According to detailed balance with unit sticking on rev-vdW-DF2, MoOI adsorbed on Mo(111) (remark: this method missed its lab check on binding energies) has a log10 of the desorption rate constant in s⁻¹ (200 °C) of -58.9, a log10 of the desorption rate constant in s⁻¹ (300 °C) of -45.4 and a log10 of the desorption rate constant in s⁻¹ (400 °C) of -36.0.